When monoclinic Bi₄Se₃Te₃ (Pm, no. 6) is calculated with PBE+D3(BJ), the ΔEf is -0.3 eV atom⁻¹. We ran PBE+D3 on cristobalite-type boron phosphate (I4̄, no. 82) (remark: doubtful) and found that its hole conductivity effective mass (directional harmonic mean) is 3.705 mₑ.